First-principles data

zinc-blende beryllium polonide, neutral H at an interstitial site, 32-atom simulation cell | r2SCAN meta-GGA (remark: doubtful) | largest single-site spin moment (m_max) 0.579 μ_B
Rh3CoAl4 (P4/mmm) | r2SCAN meta-GGA | unit-cell edge length a 2.953 Å | unit-cell edge length c 11.71 Å | mass density 7.732 g/cm3 | average distance from each atom to its closest neighbor 2.533 Å | average bond length from Co to its 8 closest atoms 2.483 Å
Pd2Al (I4/mmm), (001) face, 14.8 Å thick film | PET-MAD-S 1.6 (machine-learned potential) | specific surface energy 1.40 J/m^2
RuBiSb (P21/c), (110) face, 8.7 Å thick film | r2SCAN meta-GGA | specific surface energy 1.18 J/m^2
TiRhPtAu (I-4m2), (100) surface, 9.9 Å film | GGA-PBEsol | DOS within ~0.2 eV of E_F 0.740 states/eV per atom
Y3Sc4N7 (Immm) | DD-r²SCANH | calculated maximum bandgap in the neighbourhood of the Fermi energy 0.997 eV | calculated energy gap between occupied and unoccupied states 0.997 eV
HfFe6Ga6 (Immm), neutral Hf-on-Fe antisite defect (site 2 of 2), 26-atom simulation cell | GGA-PBEsol | DOS within ~0.4 eV of E_F 0.606 states/eV per atom | DOS spin polarization near E_F -24.43 % | total spin moment per cell 17.89 μ_B | largest single-site spin moment (m_max) 1.928 μ_B
Mn5Fe7Co2Ge2 (Pm) | GGA-PBEsol | formation energy from the elements -0.01 eV/atom
Cs4RuO4 (I4/m), S-for-O substitution, site fraction 1/16 | GGA-PBEsol (remark: not the ground state) | total spin moment per cell 8 μ_B | largest single-site spin moment (m_max) 1.053 μ_B
NpFe2Si2 (I4/mmm), (100) face, 3.9 Å thick film | GGA-PBEsol | total magnetic moment per atom 0.16 μB/atom
TaRh2Zn (I4/mmm), Pt-for-Rh substitution, site fraction 1/16 | SevenNet-0 (machine-learned potential) | ΔE_sub -0.13 eV
beta-PtO2 (Pnnm), (100) surface, 13.4 Å film | r²SCAN+D3(BJ) | work function 6.86 eV
Nb5Pd4As4 (I4/m), (110) face, 7.4 Å thick film | vdW-DF2 (remark: doubtful: it includes the strain energy of another functional's geometry) | specific surface energy 0.98 J/m^2
ordered W0.25Mo0.75S1.5Te0.5 (P3m1), Fe-for-Mo substitution (site 1 of 3), site fraction 1/9 | HSE06 hybrid DFT | calculated energy gap between occupied and unoccupied states 0.000 eV | total spin moment per cell 2 μ_B | largest single-site spin moment (m_max) 2.573 μ_B
USi2 (I41/amd), (100) surface, 5.8 Å film | optB86b-vdW | DOS within ~0.2 eV of E_F 2.422 states/eV per atom
ordered HfTa0.5Nb1.5N3 (P3m1), neutral missing N atom (site 3 of 6), vs. pure elements, 48 atoms/cell | r²SCAN+SOC (remark: doubtful: it includes the strain energy of another functional's geometry) | E_f 3.28 eV
ordered Hf2Sb0.5As0.5 (Cmcm) | r2SCAN meta-GGA | cell volume per atom 20.4 Å³/atom
In3B2PAs4 (Imm2), (100) face, 5.7 Å thick film | HSE06 hybrid DFT (remark: doubtful: it includes the strain energy of another functional's geometry) | specific surface energy 0.54 J/m^2
PdSn (Pnma), (110) surface, 8.3 Å film | GGA-PBEsol | specific surface energy 1.27 J/m^2
SrZrGe2O7 (C2), N-for-O substitution (site 3 of 4), site fraction 1/21 | r2SCAN meta-GGA | total spin moment per cell 1 μ_B | largest single-site spin moment (m_max) 0.662 μ_B
ordered Mg2Si0.75Ge0.25O4 (Pm) | rigid-ion Morse (force field) | Voigt–Reuss–Hill shear modulus 57.83 GPa | E_VRH 149.4 GPa | maximum zone-centre vibrational frequency of the computational cell 908.2 cm⁻¹ | mixing energy relative to Mg2SiO4 and Mg2GeO4 in the Pnma structure 2.998 meV atom⁻¹ | ν (Hill average) 0.292 | longitudinal sound speed in the polycrystalline material 7.657 km/s
indium niobate (InNbO4) (P2/c), (001) face, 7.7 Å thick film | HSE06 hybrid DFT | valence band maximum below the vacuum level 7.62 eV
FeCoPt2 (I4/mmm), (100) face, 5.7 Å thick film | r2SCAN meta-GGA | total magnetic moment per atom 1.57 μB/atom
AgCu2Al4 (R-3m), Zn-for-Al substitution (next to 12 Al), site fraction 1/16 | GGA-PBEsol | DOS within ~0.4 eV of E_F 0.279 states/eV per atom
PdTeSe (P21/m) | PET-OMat-S (machine-learned potential) | formation energy from the elements -0.32 eV/atom
WRu12 (Im-3), (001) face, 10.7 Å thick film | r2SCAN meta-GGA | specific surface energy 2.86 J/m^2
VRh2Ga (I4/mmm) | DFT-LDA (remark: doubtful: it includes the strain energy of another functional's geometry) | formation energy from the elements -0.55 eV/atom
6H-BaFeO3 (P63/mmc), Ta-for-Fe substitution (site 2 of 2), site fraction 1/6 | r2SCAN meta-GGA | DOS within ~0.4 eV of E_F 0.217 states/eV per atom | DOS spin polarization near E_F -84.32 % | total spin moment per cell 17 μ_B | largest single-site spin moment (m_max) 3.904 μ_B
ordered CdS0.625Se0.125Te0.25 (Pmm2), neutral missing Te atom, vs. pure elements, 32 atoms/cell | r²SCAN+D4 (remark: doubtful: it includes the strain energy of another functional's geometry) | E_f 2.88 eV
ordered In0.2Al0.4Ga0.4Sb (Imm2) | r2SCAN meta-GGA | energy at which optical absorption first reaches 10 per micrometre 1.813 eV | reflectance at 589 nm 43.10 % | 589 nm refractive index 4.413 | 193 nm refractive index 0.806 | optical constant k at λ = 193 nm 2.269
hexagonal zirconium monoxide (P-62m), Sb-for-Zr substitution (6-fold site), Sb doping level: 16.7% | GGA-PBEsol | DOS within ~0.4 eV of E_F 0.298 states/eV per atom
LuAuAl (P31m), Y-for-Lu substitution, site fraction 1/9 | HSE06 hybrid DFT | DOS within ~0.4 eV of E_F 0.398 states/eV per atom